{"compound": "monoclinic As2CrCsS7", "space_group": "C2", "method": "HSE", "remark": "not the ground state", "largest local spin magnetic moment μ_spin [μB]": 2.942}
{"compound": "tetragonal Eu4OSb2", "space_group": "I4/mmm", "system": "under biaxial strain of +0.8% in the (001) plane", "method": "r²SCAN", "DOS spin polarization near E_F [%]": 98.51, "largest local spin magnetic moment μ_spin [μB]": 6.576}
{"compound": "tetragonal CoCrPt6", "space_group": "P4mm", "system": "under biaxial strain of -1% in the (001) plane", "method": "r²SCAN", "volume per atom [Å³/atom]": 14.5}
{"compound": "orthorhombic CoTa3", "space_group": "Cmmm", "system": "at a pressure of 8 GPa", "method": "GGA-PBEsol", "volume per atom [Å³/atom]": 15.2}